Simulation summary

| compound | symmetry | case | theory | remark | result |
|---|---|---|---|---|---|
| Bi2O2(TeO3) | No. 39 | V_{Bi}, 4c (0.38, 0.25, 0.48) | r²SCAN+rVV10 with HSE06 band edges | further charges may be stable | unpaired electron number in the q = +2 state 1; unpaired electron number in the q = +1 state 2; unpaired electron number in the q = -1 state 0.00; unpaired electron number in the q = -3 state 0.00 |
| (010)-oriented CuMgInTe3 surface | No. 8 | CuMgInTe3-terminated, with CuMgInTe3 beneath | r²SCAN+rVV10 | - | displacement of surface copper atoms away from the middle of the slab -0.63 Å; displacement of surface tellurium atoms away from the middle of the slab 0.23 Å; displacement of surface indium atoms away from the middle of the slab -0.54 Å; displacement of surface magnesium atoms away from the middle of the slab -0.55 Å |
| clinoenstatite (MgSiO3) | No. 14 | V_{Si}, 4e (0.46, 0.16, 0.25) | HSE06 | further charges may be stable | (2+/+) charge transition level above the VBM 0.43 eV; (2+/+) charge transition level below the CBM 6.31 eV; (+/0) charge transition level above the VBM 1.46 eV; donor ionization energy (+/0) 5.27 eV; (0/4-) charge transition level above the VBM 3.24 eV; (0/4-) charge transition level below the CBM 3.49 eV |
| AlSnSbO6 | P-31c | Al vacancy | r²SCAN with HSE06 band edges | further charges may be stable | unpaired electron number in the q = +2 state 1; unpaired electron number in the q = +1 state 2; unpaired electron number in the q = 0 state 1; unpaired electron number in the q = -1 state 0.00; unpaired electron number in the q = -2 state 1; unpaired electron number in the q = -3 state 0.00 |